Calculated properties

Compound & System & Method & Remark & Result \\
\hline
otherwise saturated H/Si(001)-(2×1) surface & reaction In(CH3)3(g) → In(CH3)2* + CH3* (dissociative adsorption) at the two atoms of one dimer (bare Si and bare Si), in-plane supercell area of 2.36 nm² & HSE06-D3(BJ)//r²SCAN+rVV10 & not checked against measurements & energy of adsorption of the unreacted species (exothermic taken as negative) -0.96 eV; E$_{rxn}$ of the product vs. separated reactants -3.38 eV \\
(101) surface of α-cristobalite SiO$_2$ with a single-silanol density of 4.9 nm⁻² & etch step (*O)SiCl3 + Cl2(g) → *OCl + SiCl4(g) (Cl2 breaking the last Si-O back bond; once the site has reacted with 2 HCl), simulation cell of 1.63 nm² & RPBE//r²SCAN+rVV10 & not checked against measurements & adsorption energy of the pre-reaction complex (negative if exothermic) 0.17 eV; ΔE (separated reactants → separated products) 0.83 eV; adsorbed product complex energy with respect to the isolated reactants 1.03 eV; E$_{des}$ of the gaseous product -0.19 eV \\
hydroxylated monoclinic ZrO$_2$(-111) with 2.3 terminal OH, 2.3 bridging OH and 2.3 H$_2$O per nm² & reaction O-H* + Ti(NMe2)4 → O-Ti(NMe2)3* + HNMe2 (first ligand exchange), A = 1.33 nm² per surface cell & RPBE//r²SCAN+rVV10 & not checked against measurements & precursor-state adsorption energy before reaction (negative = bound) 0.66 eV; ΔE$_{rxn}$ from the separated reactants to the separated products -0.05 eV; energy of the separated products relative to the separated reactants, at the best site found 0.36 eV; product-complex energy relative to the separated reactants (products adsorbed, not yet desorbed) 0.85 eV; energy required to desorb the gaseous product -0.90 eV \\
H-covered Ge(111) & reaction SiH3CH3(g) + H* → SiH2CH3* + H2(g) (exchange with a surface group; the two bonds swap partners) at a surface Ge atom, 1.25 nm² cell & HSE06-D3(BJ)//r²SCAN+rVV10 & not checked against measurements & precursor-state adsorption energy before reaction (negative = bound) -0.27 eV; ΔE$_{rxn}$ from the separated reactants to the separated products -0.48 eV; product-complex energy relative to the separated reactants (products adsorbed, not yet desorbed) -0.53 eV; energy required to desorb the gaseous product 0.06 eV \\
fluorinated α-Al2O3(0001), with 15.3 F per nm² & ligand transfer F* + Zn(C2H5)2 → C2H5* + ZnF(C2H5), which hands C2H5 to a top Al atom (originally bonded to 3 O and 3 F), 1.37 nm² cell & rev-vdW-DF2//r²SCAN+rVV10 & not checked against measurements & adsorption energy of the unreacted molecule (negative = exothermic) -0.34 eV; ΔE$_{rxn}$ (separated reactants → separated products) 1.86 eV; final-state energy before desorption, relative to the separated reactants 0.99 eV; E$_{des}$(product) 0.87 eV \\
amorphous Si$_3$N$_4$ with NH$_2$ and NH surface densities of 4.3 and 4.3 nm⁻² & etch step (*N)3Si(NH2) + HF(g) → (*N)2SiF(NH2) + *NH (HF breaking the Si-N back bond), Si site with initial Si-N bond lengths of 1.73, 1.73, 1.79 and 1.79 Å, cleavage of the 1.79 Å bond, 1.16 nm² surface cell & RPBE//r²SCAN+rVV10 & not checked against measurements; one patch of a glass that a learned potential made; one site of one small amorphous model; the surface is metastable, as it has a lower form & adsorption energy of the pre-reaction complex (negative if exothermic) -0.64 eV \\
hydroxylated monoclinic-phase HfO$_2$(-111) at 2.3 terminal plus 2.3 bridging OH per nm² & reaction O-H* + SnCl4 → O-SnCl3* + HCl (first ligand exchange), in-plane supercell area of 1.31 nm² & RPBE//r²SCAN+rVV10 & not checked against measurements & energy of adsorption of the unreacted species (exothermic taken as negative) 0.08 eV; ΔE$_{rxn}$ (separated reactants → separated products) 0.73 eV; E(separated products) − E(separated reactants) at the best site found 0.42 eV; reaction energy ΔE from non-interacting reactants to adsorbed products, desorption not included 0.81 eV; ΔE$_{des}$ (gaseous product) -0.08 eV \\
InP(110) surface without adsorbates & reaction GaCl3(g) → GaCl2* + Cl* (dissociative adsorption; GaCl2 goes to the P atom and Cl to the In atom) at two top atoms that face each other across a trough (bare In and bare P), A = 1.47 nm² per surface cell & HSE06-D3(BJ)//r²SCAN+rVV10 & not checked against measurements & precursor-state adsorption energy before reaction (negative = bound) -2.71 eV; energy of reaction from isolated reactants to product, at the best site identified -1.02 eV \\